Simulation summary

With r2SCAN+U, we obtain for CaCo4O8 in C2/m a formation energy of -1.45 eV/atom.

Calculations on Hg2S4Si in I-4, no. 82 with r2SCAN+rVV10 yield a formation energy of -0.46 eV/atom.

Calculations on Ag16F56Ga7Mg8Sb in C2/m, no. 12 with r2SCAN meta-GGA yield a formation energy of -2.52 eV/atom.

Calculations on Ca3LiO6Ru in R-3c, no. 167 with r2SCAN meta-GGA yield a formation energy of -2.52 eV/atom.